Computed values

r2SCAN+rVV10 gives a surface Ir atom (bonded to 9 Ir, and to O of the adsorbate; 0.1 Å above the adsorbate-free surface's top heavy atom; one of 2 alike) beside the adsorbed product of the step OMe* → H2C=O* + H* (earlier: OMe is adsorbed alone) on pristine Ir(111) (adsorbed at an areal density of 0.98/nm²) (remark: the product may have lower forms) a shortest Ir–Ir bond length of 2.67 angstrom, a maximum Ir–Ir bond length of 2.78 angstrom and an Ir–O bond length to the adsorbate of 2.16 angstrom.